We ran r²SCAN on lanthanum yttrium sulfide (Cmcm, #63) and found that its mean atomic volume is 25 Å^3/atom. We ran GGA-PBE on K₃MnTe₄Br (I4/mcm, #140) and found that its mean atomic volume is 41 Å^3/atom. We ran r²SCAN on PaTi₂O₂ (Cmmm, #65) and found that its ΔEf is -2.2 eV/atom. We ran GGA-PBE on CoBeB (Cmcm) and found that its mean atomic volume is 8 Å^3/atom. When LiScZrO₄ (P2/c, #13) is calculated with r²SCAN, the mean atomic volume is 12 Å^3/atom. We ran GGA-PBE on Y₃AlO₆ (Cmc2₁, #36) and found that its net magnetic moment μ is 0.0 μB/atom. When Na₂BaGeTe₄ (I-42m, #121) is calculated with r2SCAN+rVV10, the shear modulus μ is 8 GPa and the E is 21 GPa. When Tl₃CuF₆ (C2/m, #12) is calculated with r²SCAN, the mean atomic volume is 17 Å^3/atom. We ran r2SCAN+U on TlCoO₂ (I-42d, #122) and found that its mean atomic volume is 16 Å^3/atom. When Ruddlesden–Popper Li₂SrTa₂O₇ (I4/mmm, #139) is calculated with r²SCAN, the shear modulus μ is 86 GPa and the E is 209 GPa. We ran r2SCAN+U on Mn₇O₈ (I4/mmm, #139) and found that its max. atomic moment is 4.12 μ_B, its μ_0M_s is 0.00 T and its modulus of the electron spin polarization P(EF) is 0.0 %. We ran vdW-DF-cx on KSnN (P6₃mc, #186) and found that its ΔEf is -0.1 eV/atom. We ran GGA-PBE on K2NaMnP2 (Ibam) and found that its net magnetic moment μ is 0.0 μB/atom. When Bi₄Co₃MnO₁₂ (P4mm, #99) is calculated with r²SCAN, the net magnetic moment μ is 0.0 μB/atom. We ran r2SCAN+rVV10 on yttrium(III) telluride (R-3m, #166) and found that its mean atomic volume is 35 Å^3/atom. We ran r²SCAN on Lu₃Os₈B₆ (Fmmm, #69) and found that its mean atomic volume is 13 Å^3/atom.